rev-vdW-DF2 run on cobalt(III) chloride in P-31m, No. 162 (remark: doubtful: two programs disagree under rev-vdW-DF2) finished: theoretical band gap = 0.9 eV
DFT-HSE06 run on alpha-sodium monouranate, +1.5% shear deformation between [100] and [010] finished: theoretical band gap = 3.9 eV
DFT-HSE06 run on Hg3Be2Se4Te in Imm2, No. 44, keeping the Cd3Be2Se4Te lattice finished: theoretical band gap = 0.6 eV
DFT-HSE06 run on Zr2B3 in Cmcm, No. 63, +2% axial strain in the [001] direction finished: theoretical band gap = 0.0 eV
DFT-HSE06 run on MgLaCuAsP in Cm, No. 8 finished: theoretical band gap = 1.0 eV
DFT-r2SCAN run on Ag2AlGaO4 in R-3m, No. 166 finished: theoretical band gap = 1.5 eV
DFT-HSE06 run on In4Ta2O11 in P-1, No. 2, keeping the Bi4Ta2O11 lattice finished: theoretical band gap = 2.9 eV
DFT-HSE06 run on Ga2Si2P3Br3, 2D sheet finished: theoretical band gap = 2.9 eV